Simulation summary

r2SCAN+rVV10 gives Li3P (10-10) (P63/mmc) with a Cu (111) (Fm-3m) overlayer, lattice match 2 (remark: this method failed a lab check: work of separation) a separation work of 1.08 J/m^2. r2SCAN+rVV10 gives NbIr3 (100) (Pm-3m) with a Ti (10-11) (P63/mmc) overlayer a separation work of 6.79 J/m^2, a shortest film–substrate distance of 2.45 Å and a contact potential difference Φ(Ti) − Φ(NbIr3) of -0.861 eV.